Calculated properties

cubic RhAl (rhodium aluminide) in Pm-3m, magnesium diffusion by exchange with a vacancy, substitutional on the Rh site, paired with a Rh vacancy, chemical potentials limited by the elemental phases or spontaneous vacancy formation, competing compounds neglected by PBEsol on r2SCAN geometries (remark: the same calculation in r2SCAN missed its lab check; an upper bound; diffusion in real samples may be far faster) → E_a for diffusion, equilibrium c_v, Rh-rich 5.42 eV, E_a for diffusion, equilibrium c_v, Al-rich 3.48 eV